Al$_{2}$CS (No. 156) | PBEsol (remark: without LO-TO splitting) | highest phonon wavenumber at q = 0 (without LO–TO splitting) 729 1/cm
lutetium yttrium oxide LuYO$_{3}$ (No. 8) | MACE-MPA-0 (machine-learned potential) | E$_{form}$ -3.70 eV per atom
hafnon (HfSiO$_{4}$) | PBEsol | calculated lowest direct band-gap energy E$_{dir}$ 5.663 eV
gallium sulfide GaS (No. 166), substitutional Ge impurity at the Ga site, +2.4% (0001) epitaxial strain, dopant fraction 1/14 | PBE+D3(BJ) | a-axis length 3.703 Å | unit cell dimension c 22.73 Å | ⟨d⟩ from the doped site to its 4 NNs 2.480 Å | ΔV$_{atom}$/V$_{atom}$ 0.164 %
HfTi$_{2}$N$_{2}$O(110) slab (No. 107), film 4.3 angstroms in thickness | LDA | specific surface energy 1.52 J/m^2
ordered CdTe$_{0.5}$Se$_{0.5}$ (No. 115) | PBEsol0 | calculated E$_{gap}$ 1.83 eV
Pb3Hf2TiO9 (Cm) | PBE | conduction-band effective mass 1.46 mₑ
AlGaMgO4 (R3m) | PBEsol | a-axis length 3.146 Å | unit cell dimension c 25.32 Å | volumetric mass density 4.246 g/cm3 | mean NN distance 1.928 Å | shortest interatomic contact 1.816 Å
Si$_{2}$GeO$_{6}$ (No. 5), neutral missing O atom (site 3 of 3), 54-atom supercell | PBE | mean outward relaxation of the nearest neighbours around the defect -0.318 Å | displacement d$_{max}$ of the most displaced host atom 0.553 Å
Y2ScInN4 (R3m), neutral Sc-on-Y antisite (site 2 of 2), 32-atom cell | HSE06 | calculated maximum bandgap in the neighbourhood of the Fermi energy 1.827 eV | calculated E$_{LUMO}$ − E$_{HOMO}$ 1.827 eV
GaAlNP (Pmm2) | PBE+D3(BJ) | electronic density of states near the Fermi level (within about 0.4 eV) 0.052 states/eV per atom
InGaB2N4 (Pm) | PBE | highest phonon frequency at q = 0 for the cell used in the calculation 1093 1/cm